Computed values

| formula | system | functional | remark | nuclear quadrupole coupling constant C_Q of ¹⁷O [MHz] | asymmetry parameter of the nuclear quadrupole interaction |
|---|---|---|---|---|---|
| amorphous InGaZnO4 of low density (5.24 g/cm³) | O atom (bonded to 1 In and 2 Ga; 3.07 Å from the defect) at an O vacancy (charge 0; the missing O was bonded to 1 In, 1 Ga and 1 Zn; nearest metals Ga at 1.4 Å, Zn at 1.8 Å, In at 2.2 Å, Zn at 3.0 Å and In at 3.5 Å) | r2SCAN meta-GGA | such values missed their lab check; a learned potential made the glass | 5.33 | 0.33 |